Compound & Space group & Method & Result \\
\hline
LiCu2FeAl2O6 & No. 166 & r2SCAN+U & gain of a spin spiral over the lowest collinear order 1.2 meV per magnetic atom; twist of the spin spiral 272 ° per nm; period of the spin spiral 13 Å; angle from collinear of the spiral's nearest spins that turn 78 ° \\
CoNi7 & No. 225 & r²SCAN & gain of a spin spiral over the lowest collinear order 0.0 meV per magnetic atom; share of a twist's cost that competing couplings take away 5 %; angle from collinear of the spiral's nearest spins that turn 0.00 °; twist of the spin spiral 0 ° per nm \\
Ba8Y4CuW3O24 & I4/mmm & r2SCAN+U & gain of a spin spiral over the lowest collinear order 0.0 meV per magnetic atom; share of a twist's cost that competing couplings take away 100 %; angle from collinear of the spiral's nearest spins that turn 0.00 °; twist of the spin spiral 0 ° per nm \\
Sr3CoTaO7 & No. 107 & r2SCAN+U & gain of a spin spiral over the lowest collinear order 0.0 meV per magnetic atom; angle from collinear of the spiral's nearest spins that turn 0.00 °; twist of the spin spiral 0 ° per nm \\
CsFe3Mo2O11 & No. 150 & r2SCAN+U & gain of a spin spiral over the lowest collinear order 0.0 meV per magnetic atom; twist of the spin spiral 0 ° per nm; angle from collinear of the spiral's nearest spins that turn 0.00 ° \\
Hf2Mn3Al & No. 166 & r²SCAN & gain of a spin spiral over the lowest collinear order 0.0 meV per magnetic atom; twist of the spin spiral 0 ° per nm; angle from collinear of the spiral's nearest spins that turn 0.00 ° \\
NbWO5 & No. 15 & r2SCAN+U & gain of a spin spiral over the lowest collinear order 0.0 meV per magnetic atom; angle from collinear of the spiral's nearest spins that turn 0.00 °; twist of the spin spiral 0 ° per nm \\
K4Fe3AlO8 & No. 9 & r2SCAN+U & gain of a spin spiral over the lowest collinear order 6.2 meV per magnetic atom; twist of the spin spiral 201 ° per nm; period of the spin spiral 18 Å; angle from collinear of the spiral's nearest spins that turn 77 ° \\
HgReCl6 & No. 163 & r2SCAN+rVV10 & gain of a spin spiral over the lowest collinear order 4.1 meV per magnetic atom; twist of the spin spiral 369 ° per nm; period of the spin spiral 10 Å; angle from collinear of the spiral's nearest spins that turn 60 ° \\
RbFe5Ti5F36 & P2/m & r2SCAN+U & gain of a spin spiral over the lowest collinear order 2.5 meV per magnetic atom; angle from collinear of the spiral's nearest spins that turn 70 ° \\
MnCoAl & No. 63 & r²SCAN & gain of a spin spiral over the lowest collinear order 0.0 meV per magnetic atom; twist of the spin spiral 0 ° per nm; angle from collinear of the spiral's nearest spins that turn 0.00 ° \\
Mn4Ni & No. 87 & r²SCAN & gain of a spin spiral over the lowest collinear order 0.0 meV per magnetic atom; twist of the spin spiral 0 ° per nm; angle from collinear of the spiral's nearest spins that turn 0.00 ° \\
LaCu7O12 & No. 204 & r2SCAN+U & gain of a spin spiral over the lowest collinear order 0.0 meV per magnetic atom; share of a twist's cost that competing couplings take away 15 %; angle from collinear of the spiral's nearest spins that turn 0.00 °; twist of the spin spiral 0 ° per nm \\
Al2VO5 & Cmcm & r2SCAN+U & gain of a spin spiral over the lowest collinear order 0.0 meV per magnetic atom; angle from collinear of the spiral's nearest spins that turn 0.00 °; twist of the spin spiral 0 ° per nm \\
Mg7VO8 & No. 166 & r2SCAN+U & gain of a spin spiral over the lowest collinear order 10.4 meV per magnetic atom; twist of the spin spiral 403 ° per nm; period of the spin spiral 9 Å; angle from collinear of the spiral's nearest spins that turn 60 ° \\
Ba3Mo2O8 & No. 5 & r2SCAN+U & gain of a spin spiral over the lowest collinear order 0.0 meV per magnetic atom; angle from collinear of the spiral's nearest spins that turn 0.00 °; twist of the spin spiral 0 ° per nm \\
SrLaFe3O7 & No. 4 & r2SCAN+U & gain of a spin spiral over the lowest collinear order 9.5 meV per magnetic atom; angle from collinear of the spiral's nearest spins that turn 43 ° \\
Li4Co3CrO8 & No. 166 & r2SCAN+U & gain of a spin spiral over the lowest collinear order 2.0 meV per magnetic atom; twist of the spin spiral 424 ° per nm; period of the spin spiral 8 Å; angle from collinear of the spiral's nearest spins that turn 60 ° \\
Sr4RuO6 & R-3c & r²SCAN & gain of a spin spiral over the lowest collinear order 0.0 meV per magnetic atom; share of a twist's cost that competing couplings take away 65 %; angle from collinear of the spiral's nearest spins that turn 0.00 °; twist of the spin spiral 0 ° per nm \\
Ca2NiWO6 & P21/c & r2SCAN+U & gain of a spin spiral over the lowest collinear order 0.0 meV per magnetic atom; share of a twist's cost that competing couplings take away 10 %; angle from collinear of the spiral's nearest spins that turn 0.00 °; twist of the spin spiral 0 ° per nm \\
spinel Cu2GeO4 & - & r2SCAN+U & gain of a spin spiral over the lowest collinear order 0.0 meV per magnetic atom; twist of the spin spiral 0 ° per nm; angle from collinear of the spiral's nearest spins that turn 0.00 ° \\
NaCu2O2 & No. 62 & r2SCAN+U & gain of a spin spiral over the lowest collinear order 1.4 meV per magnetic atom; angle from collinear of the spiral's nearest spins that turn 65 ° \\
NaGd4H3Br8 & No. 6 & r²SCAN & gain of a spin spiral over the lowest collinear order 1.3 meV per magnetic atom; angle from collinear of the spiral's nearest spins that turn 82 ° \\
MnGaAlTe4 & No. 31 & r2SCAN+rVV10 & gain of a spin spiral over the lowest collinear order 6.9 meV per magnetic atom; twist of the spin spiral 314 ° per nm; period of the spin spiral 11 Å; angle from collinear of the spiral's nearest spins that turn 48 ° \\
Ag2ReCl6 & No. 162 & r²SCAN & gain of a spin spiral over the lowest collinear order 0.6 meV per magnetic atom; twist of the spin spiral 432 ° per nm; period of the spin spiral 8 Å \\
Zn11Fe2O14 & R3m & r2SCAN+U & gain of a spin spiral over the lowest collinear order 8.7 meV per magnetic atom; twist of the spin spiral 372 ° per nm \\
KGd4H3Br8 & No. 187 & r²SCAN & gain of a spin spiral over the lowest collinear order 1.5 meV per magnetic atom; period of the spin spiral 10 Å; angle from collinear of the spiral's nearest spins that turn 60 °; twist of the spin spiral 371 ° per nm \\
Mg11V5O16 & No. 6 & r2SCAN+U & gain of a spin spiral over the lowest collinear order 5.7 meV per magnetic atom; twist of the spin spiral 422 ° per nm; period of the spin spiral 9 Å; angle from collinear of the spiral's nearest spins that turn 83 ° \\
Y4Co3IO14 & No. 166 & r2SCAN+U & gain of a spin spiral over the lowest collinear order 0.0 meV per magnetic atom; twist of the spin spiral 0 ° per nm; angle from collinear of the spiral's nearest spins that turn 0.00 ° \\
Mn2Co2Si & No. 166 & r²SCAN & gain of a spin spiral over the lowest collinear order 0.0 meV per magnetic atom; twist of the spin spiral 0 ° per nm; angle from collinear of the spiral's nearest spins that turn 0.00 ° \\
Cu5FeSc6O13 & No. 187 & r2SCAN+U & gain of a spin spiral over the lowest collinear order 16.0 meV per magnetic atom; twist of the spin spiral 742 ° per nm; period of the spin spiral 5 Å; angle from collinear of the spiral's nearest spins that turn 60 ° \\
Re2FeB6 & No. 194 & r²SCAN & gain of a spin spiral over the lowest collinear order 0.0 meV per magnetic atom; twist of the spin spiral 0 ° per nm; angle from collinear of the spiral's nearest spins that turn 0.00 ° \\